Computed values

At the RPBE//rev-vdW-DF2 level, tetragonal NbP [I4_1md] (remark: not checked against measurements) shows a formation free energy at 200 °C with harmonic phonons, referenced to solid Nb and black phosphorus of -0.971 eV/atom, a formation free energy at 300 °C with harmonic phonons, referenced to solid Nb and black phosphorus of -0.962 eV/atom and a formation free energy at 400 °C with harmonic phonons, referenced to solid Nb and black phosphorus of -0.954 eV/atom.
According to RPBE//rev-vdW-DF2, orthorhombic Ta3Br7 [Cmce] (remark: not checked against measurements) has a free energy of formation at 200 °C from solid tantalum and Br2 gas at 1 bar, with harmonic phonons of -0.537 eV/atom, a free energy of formation at 300 °C from solid tantalum and Br2 gas at 1 bar, with harmonic phonons of -0.478 eV/atom and a free energy of formation at 400 °C from solid tantalum and Br2 gas at 1 bar, with harmonic phonons of -0.420 eV/atom.